At the transition-state theory on optB88-vdW//r2SCAN+rVV10 level, RuO4 adsorbed on α-cristobalite SiO2(101) with 4.9 single silanols per nm² (1.63 nm² cell) (remark: not checked against measurements) shows a Arrhenius activation energy of molecular desorption (250 °C) of 0.37 eV, a log10 of the rate constant of molecular desorption in s⁻¹ (150 °C) of 10.7, a log10 of the rate constant of molecular desorption in s⁻¹ (250 °C) of 11.6, a log10 of the rate constant of molecular desorption in s⁻¹ (350 °C) of 12.1 and a log10 of the rate constant of molecular desorption in s⁻¹ (450 °C) of 12.5.

At the HSE06 on r2SCAN geometries level, a Zn atom (bonded to 4 O; 3.71 Å from the defect) at an O vacancy holding two H (charge +2; as one H on metal and a hydroxyl; the missing O was bonded to 1 In, 1 Ga and 1 Zn; nearest metals In at 2.0 Å, Ga at 2.0 Å, Zn at 2.5 Å, Zn at 2.9 Å and Ga at 2.9 Å) in amorphous InGaZnO4 (cooled at 3 K/ps) (remark: such values missed their lab check; a learned potential made the glass) shows a quadrupole coupling C_Q of ⁶⁷Zn of -14.1 MHz.

At the r2SCAN level, Cl at the (11-22)[1-100] symmetric tilt grain boundary in hcp Ru (substituting for Ru 0.9 Å from the boundary plane, one solute atom per 0.95 nm²) (remark: this method missed its lab check) shows a segregation energy from a substitutional site in bulk Ru (negative if bound) of -0.90 eV.

At the transition-state theory on ωB97M-V//r2SCAN+rVV10 level, the reaction O-[C3H9Si]* + HfCp2Cl2 → O-Hf(C5H5)2Cl* + [C3H9Si]Cl (HfCp2Cl2 = dichlorobis(cyclopentadienyl)hafnium) at a full inhibitor layer of (dimethylamino)trimethylsilane (bound by SiMe3(NMe2) + H* → SiC3H9* + C2H7N; 2.5 per nm²), less one molecule per cell, on amorphous HfO2 with 6.7 OH per nm² (1.19 nm² cell, gas at 10 Pa) (remark: not checked against measurements; one patch of a glass that a learned potential made; with estimated vibrations) shows a log10 of the net rate per site in s⁻¹, ignoring competing reactions (150 °C) of -20.2, a log10 of the net rate per site in s⁻¹, ignoring competing reactions (250 °C) of -16.2 and a log10 of the net rate per site in s⁻¹, ignoring competing reactions (350 °C) of -13.6.